Simulation summary

Within HSE06 on r²SCAN geometries, a Zn atom (bonded to 5 O; to 4 O without the defect; 3.19 Å from the defect) at an O vacancy holding one H (charge +1; as H on metal; the missing O was bonded to 1 In, 2 Ga and 1 Zn; nearest metals Zn at 2.0 Å, Ga at 2.2 Å, In at 2.3 Å, Zn at 3.3 Å and Ga at 3.4 Å) in glassy InGaZnO$_4$ (remark: such values missed their lab check; a learned potential made the glass; includes a lasting rearrangement of the glass) is found to have a ⁶⁷Zn C_Q of 19.1 MHz.